{"formula": "szomolnokite (FeSO4·H2O)", "sg": "C2/c", "xc": "r²SCAN+U", "net magnetization [Bohr magnetons per atom]": 0.00}
{"formula": "CaH₅B", "sg": "Pmn2₁", "xc": "r²SCAN", "net magnetization [Bohr magnetons per atom]": 0.00}
{"formula": "Ta3PoI5", "sg": "P-1", "xc": "r²SCAN+rVV10", "volume [A^3/atom]": 32.5}
{"formula": "Te4Se5", "sg": "P3m1", "xc": "r²SCAN+rVV10", "theoretical density [g/cm3]": 5.88, "E_hull (compound itself excluded from the hull) [meV per atom]": 29, "cohesive energy [eV atom⁻¹]": 2.58}
{"formula": "BaSiOS₂", "sg": "P2₁", "xc": "r²SCAN+rVV10", "E_f [eV atom⁻¹]": -2.17}
{"formula": "Li2CO3", "sg": "C2221", "xc": "r²SCAN", "net magnetization [Bohr magnetons per atom]": 0.00}
{"formula": "BiF3", "sg": "Fm-3m", "case": "compare: structure", "xc": "GGA-PBEsol", "electronic band gap from the PBE functional revised for solids (PBEsol) [eV]": 4.10}
{"formula": "inverse spinel Co₂NiO₄", "sg": "Imma", "xc": "HSE", "net magnetization [Bohr magnetons per atom]": 0.29, "experiment": "Co2NiO4 (spinel, Fd-3m): saturation moment per atom = 0.214 μB"}
{"formula": "BaPd5Al3", "sg": "Cmcm", "xc": "r²SCAN", "E_f [eV atom⁻¹]": -0.75}
{"formula": "CrB-type YbSi", "xc": "GGA-PBEsol", "energy to promote an f electron to empty band states (Hubbard-I limit) [eV]": 5.8}
{"formula": "Na3VO4", "sg": "Pmn21", "xc": "GGA-PBE", "E_f [eV atom⁻¹]": -2.17, "experiment": "Na3VO4 (phase not stated): formation enthalpy = -1756 kJ/mol (298 K)"}
{"formula": "Br", "sg": "Cmce", "xc": "r²SCAN+rVV10", "theoretical density [g/cm3]": 4.35, "E_hull (compound itself excluded from the hull) [meV per atom]": 0, "cohesive energy [eV atom⁻¹]": 1.48, "experiment": "density = 4.1 g/cm³ (solid, solidified), cohesive energy = 1.22 eV per atom (solid, heat of sublimation)"}
{"formula": "η-Ni₃Ti", "sg": "P6₃/mmc", "xc": "r²SCAN", "theoretical density [g/cm3]": 8.17, "E_hull (compound itself excluded from the hull) [meV per atom]": -117, "cohesive energy [eV atom⁻¹]": 5.13, "density of states at the Fermi energy [per eV per atom]": 0.17}
{"formula": "Li2CoS2", "sg": "Fdd2", "xc": "r²SCAN", "site magnetic moment (max.) [Bohr magnetons]": 2.29, "spontaneous magnetization [T]": 0.00, "energetic preference for ferromagnetism over the lowest-lying alternative ordering [meV per magnetic atom]": -78.5}
{"formula": "FeTa4Te4", "sg": "Cccm", "xc": "r²SCAN+rVV10", "E_f [eV atom⁻¹]": -0.37}
{"formula": "GaZnCu₃Ca₃", "sg": "Cmc2₁", "xc": "r²SCAN", "theoretical density [g/cm3]": 4.50, "E_hull (compound itself excluded from the hull) [meV per atom]": 32, "cohesive energy [eV atom⁻¹]": 3.02, "density of states at the Fermi energy [per eV per atom]": 0.54}